A surface O atom (bonded to Al, and to Mo of the adsorbate; 2.1 Å below the adsorbate-free surface's top heavy atom) beside intact adsorbed MoF6 on amorphous Al2O3 with 7.2 OH groups/nm² (coverage 0.90 per nm²) was studied in r²SCAN+rVV10 (remark: one small patch, and a learned potential made the glass; the surface is metastable, as it has a lower form; includes a rearrangement of the slab; at best metastable, as a reacted form is lower; a bond of the surface opens), where its bond length O-Al equals 1.90 Å and its bond length O-Mo (to the adsorbate) equals 1.84 Å.
The etch step CF3I(g) → CF3 (on 1 Hf and 1 O) + I (on 2 Hf) (CF3I breaking its C-I bond) on clean (-111)-oriented slab of monoclinic HfO2 (1.31 nm² cell) was studied in RPBE//r²SCAN+rVV10 (remark: not checked against measurements), where its activation barrier (from the adsorbed state) equals 1.78 eV, its transition-state energy (relative to the separated reactants) equals 2.10 eV, its reverse barrier equals 3.39 eV and its overall barrier (largest rise from any state to a later one) equals 2.10 eV.
tetragonal ScAg2 in I4/mmm, tetragonal (r2SCAN structure) was studied in r²SCAN + Boltzmann transport with a constant relaxation time (remark: this method missed its lab check on Hall coefficients for a constant mean free path; the mean Hall coefficient's sign depends on the scattering that is assumed), where its ordinary weak-field Hall coefficient at 295 K (negative if electron-like) (field along a) equals -3.17 ×10⁻¹⁰ m³/C, its ordinary weak-field Hall coefficient at 295 K (negative if electron-like) (field along c) equals 1.28 ×10⁻¹⁰ m³/C and its ordinary weak-field Hall coefficient at 295 K (negative if electron-like) (averaged over directions) equals -1.69 ×10⁻¹⁰ m³/C.
Within CCSD(T)//ωB97X-D3(BJ), the gas-phase dissociative electron attachment e⁻ + MgH(tBu) → Mg(tBu)⁻ + H (remark: not checked against measurements) is found to have a thermochemical threshold energy at 0 K of 1.81 eV.
adsorbed HI on the NH-terminated TiN(111) surface, with NH groups occupying all of the next N positions (coverage 1.08 per nm², reacted: split into I (unbound) and H (on N), 1 I-H bond opened) was studied in rev-vdW-DF2 (remark: not checked against measurements; an idealized termination; other products may be lower), where its reactive adsorption energy from the gas (negative if exothermic) equals -1.03 eV.
S_Al at the Σ3 (112)[1-10] STGB in CsCl-type IrAl (one solute atom per 0.88 nm²) was studied in GGA-PBEsol (remark: not checked against measurements), where its segregation energy from a substitutional site in bulk IrAl (negative if bound) (most stable site) equals -1.38 eV.
t-phase ZrO2 (space group P42/nmc) with 6.25 cation% Y and 6.25 cation% Nb (clamped to the polar phase's (001) plane at 0% biaxial strain, in its own lowest orientation, one quasi-random Zr28Y2Nb2O64 cell) was studied in LDA (remark: the same calculation in r2SCAN+rVV10 missed its lab check), where its mean static permittivity (at fixed strain) equals 46.0, its static permittivity normal to the film (at fixed strain, with its fourfold axis in the film's plane) equals 63.3, its lowest principal static permittivity (at fixed strain) equals 20.9, its middle principal static permittivity (at fixed strain) equals 52.9 and its highest principal static permittivity (at fixed strain) equals 64.1.
Within B3LYP-D4/C-PCM, the third transition state in the aqueous cleavage of the Sn-O bond of Sn(CH3)(OH)2-OSn(OH)2CH3 (a cluster model of a tin-oxo resist) by oxalic acid (3 further explicit waters, etchant at 1 mol/L, a path on which the metal first binds the new group; at this point: 2 H transfers) is found to have a Sn-O distance (bond to the leaving group) of 2.074 Å and a magnitude of the imaginary frequency of 467 cm-1.
Within transition-state theory on HSE06-D3(BJ)//r²SCAN+rVV10, the reaction O-H* + Hf(OiPr)4 → O-Hf(OiPr)3* + iPrOH (Hf(OiPr)4 = tetraisopropoxohafnium) on OH-covered wurtzite CoO(0001) (5.7 bridging OH/nm²) as a model for the native oxide on Co (1.40 nm² cell, gas at 10 Pa) (remark: r2SCAN+rVV10 missed its lab check on sticking probabilities; includes a rearrangement of the surface) is found to have a Arrhenius activation energy of the reaction from the adsorbed state (250 °C) of 0.40 eV and a log10 of the rate constant of the reaction from the adsorbed state in s⁻¹ (250 °C) of 9.3.
the reaction CH3CO* → CH3* + CO* on Ru(10-11) was studied in harmonic transition-state theory on rev-vdW-DF2 (remark: this method missed its lab check on barriers), where its log10 of the forward rate constant in s⁻¹ (200 °C) equals 2.8, its log10 of the forward rate constant in s⁻¹ (300 °C) equals 4.7, its log10 of the forward rate constant in s⁻¹ (400 °C) equals 6.0 and its log10 of the backward rate constant in s⁻¹ (300 °C, per site at unit coverages) equals -1.8.
Within r²SCAN+rVV10, the removal of one surface atom as SiF4(g) on Si(111), each top Si atom capped by one H, after adsorption of 5.2 HF nm⁻² (1.15 nm² cell) (remark: not checked against measurements; a rebuilt layer, which a real surface needn't reach; an upper bound) is found to have a removal energy (at the easiest site found, with any ligands taken from the surface) of 0.15 eV.
Within PBEsol on rescaled r²SCAN geometries, a self-supporting film (orientation (110), thickness 0.76 nm) of cubic copper (Cu) in Fm-3m, cubic (6 atomic layers, 300 K, current along [1-10]) (remark: not checked against measurements) is found to have a ballistic conductance per width (Fermi level shifted by -0.2 eV) of 12.4 G₀/nm, a ballistic conductance per width (Fermi level shifted by -0.1 eV) of 12.8 G₀/nm, a ballistic conductance per width (Fermi level shifted by +0.1 eV) of 13.3 G₀/nm and a ballistic conductance per width (Fermi level shifted by +0.2 eV) of 12.7 G₀/nm.
Within HSE06 on r²SCAN geometries, an extra Ru atom in amorphous Al2SiO5 (charge +2, Fermi level at mid-gap, mean over cells' lowest sites) (remark: not checked against measurements; a learned potential made the glass) is found to have a solution energy (against a free Ru atom) of -2.07 eV.
Within harmonic transition-state theory on RPBE//rev-vdW-DF2, the elementary step SiHI* → SiI* + H* on Si-terminated MoSi2(10-11) (hexagonal phase) (remark: the surface itself rearranges; no saddle was found on the path) is found to have a log10 of the forward rate constant in s⁻¹ (200 °C) of 13.0, a log10 of the forward rate constant in s⁻¹ (300 °C) of 13.1 and a log10 of the forward rate constant in s⁻¹ (400 °C) of 13.1.
C(i) in monoclinic zirconia (charge +3, spin 1/2, about C1 symmetry, nucleus: O with 4 Zr at 2.12 to 2.27 Å, 3.02 Å from the atom with the most spin) was studied in r²SCAN on HSE06 geometries (remark: this charge is never the stable one; in a test radical the isotropic part was over 25% off the all-electron value), where its isotropic ¹⁷O hyperfine coupling a equals -6.48 MHz and its axial ¹⁷O hyperfine coupling b (A∥ = a + 2b) equals -3.16 MHz.
AlCl3 adsorbed on Si0.5Ge0.5(100) with OH on the Si and H on the Ge of each dimer, on alternate sides of the row (coverage 0.82 per nm², intact) was studied in RPA@PBEsol//r²SCAN+rVV10 (remark: not checked against measurements; one random arrangement of the alloy; counts from the monomer, though the vapour can be largely dimers), where its adsorption energy (negative if bound) equals -1.75 eV.
The Si-F complex (substitutional Si and off-center substitutional F on two Al sites) in cubic aluminum (Al) in Fm-3m, cubic (108-site supercell, 3.23 Å apart, on lattice sites 2.82 Å apart, sharing 1 host neighbour, F beside 3 Al) was studied in r²SCAN (remark: this method missed its lab check on indium's pairs in Cu and Ag; may include binding to the vacancy beside F), where its binding energy (positive if they attract) equals 0.112 eV.
A C atom (in C12H33HfN4; bonded to 3 H and C; C-C 1.53 Å; one of 3 alike) of reacted Hf(NEtMe)4 (turned into C12H33HfN4 (with H from the slab, on O)) on amorphous SiO2 with 4.1 OH per nm² (coverage 0.69 per nm²) was studied in PBEsol ΔSCF on r²SCAN+rVV10 geometries (remark: its lab check passed, but had no case like this; one small patch, and a learned potential made the glass; the surface is metastable, as it has a lower form; other products may be lower), where its core-level C 1s binding energy (from the vacuum level of the adsorbate-free surface, calibrated to one measured line) equals 289.55 eV.
one Ni atom on free-standing monolayer 1T-HfSe2 with one Se vacancy in the upper face was studied in HSE06+rVV10 on r²SCAN+rVV10 geometries (remark: the same calculation in r2SCAN+rVV10 missed its lab check), where its binding energy (at its deepest site, against the free atom, positive if bound) equals 3.69 eV, its energy relative to the free atom (at the transition state for passing through) equals -2.72 eV, its energy relative to an adatom on the pristine sheet (at its deepest site) equals -0.51 eV and its energy relative to an adatom on the pristine sheet (at the transition state for passing through) equals 0.47 eV.
Within r²SCAN, the H(i)–H(i) center in hexagonal lanthanum oxide (charge +2, at a 4-fold site of O, C1 but nearly Cs symmetry, local vibrational mode: the 3rd highest of 6, a bend or wag of H across its bond to O) is found to have an isotope shift of the harmonic wavenumber (D in place of H at both of the defect's H) of -343.6 cm-1 and a harmonic H/D wavenumber ratio (D in place of H at both of the defect's H) of 1.402.
an interstitial H defect in the near-interface region of model 2 of the SiO2/Si(001) stack (0.1 Å into the Si from interface 2, bonded to 2 Si at charge +1, bonded to 1 Si at charge -1) was studied in HSE (remark: one site in one model; this method missed its lab check; includes rebonding), where its vertical level above valence band of Si (charge +1 to 0) equals 1.10 eV, its relaxation energy after the vertical transition (charge +1 to 0) equals 0.47 eV, its vertical level above valence band of Si (charge 0 to +1) equals 0.01 eV, its relaxation energy after the vertical transition (charge 0 to +1) equals 0.62 eV and its mass-weighted displacement ΔQ between the charge states (+1/0) equals 3.7 amu^½ Å.
Within LDA, polar Pca2₁ ZrO2 with cation-site fractions of 6.25% Y and 6.25% Nb (stress-free, one quasi-random Zr28Y2Nb2O64 cell) is found to have a mean static permittivity (at fixed strain) of 25.4, a static permittivity along the long axis a (at fixed strain) of 21.9, a static permittivity along b (at fixed strain) of 27.8 and a static permittivity along the polar axis c (at fixed strain) of 26.4.
tetragonal niobium arsenide (NbAs) in I41md, tetragonal was studied in r²SCAN (remark: not checked against measurements), where its bulk ballistic conductance per area at 300 K (along [001]) equals 0.0208 ×10¹⁵ S/m².
the aqueous cleavage of the Al-O bond of [Al(OH)3-OSi(OH)3]⁻ (a cluster model of a silicate of Al) by acid hydrolysis with H3O⁺ (3 further explicit waters, etchant at 1 mol/L, hydrolysis) was studied in LC-ωPBE-D3(BJ)/SMD//B3LYP-D4 (remark: this method missed its lab check; includes the metal's uptake of water; the metal may hold too few waters; forms with a further bridge, which can be much lower, were left out), where its Gibbs energy of the reactant complex relative to the separated reactants (25 °C) equals -18.7 kJ/mol, its Gibbs energy of the transition state relative to the separated reactants (Al-O breaks, 25 °C) equals 26.4 kJ/mol and its Gibbs energy of the product complex relative to the separated reactants (25 °C) equals 4.9 kJ/mol.